Ba2GeO6Ti (space group Fm-3m, cubic); OFR2; mean electron effective mass: 0.47 electron masses
O6Sc2Sr3 (space group I4/mmm, tetragonal); optPBE-vdW; mean electron effective mass: 1.36 electron masses
BeMg4Se5 (space group I-4, tetragonal); PBEsol+D3(BJ); mean electron effective mass: 0.18 electron masses
As3HgMgPSi2 (space group P1, triclinic); MGGAC; mean electron effective mass: 0.27 electron masses